With r2SCAN+rVV10, we obtain for aluminum on the molybdenum site in rhombohedral MoS2 a closest aluminum–sulfur distance, charge state -3 of 2.38 Å and an off-center displacement of Al (charge state -3) of 0.01 Å. Calculations on aluminum at an interstitial site in ordered GeSe0.75S0.25 in P-1 (an ordered alloy) with HSE06 (remark: this charge state isn't settled) yield a closest aluminum–sulfur distance, charge state +3 of 2.25 Å and a closest aluminum–sulfur distance, charge state +1 of 2.26 Å.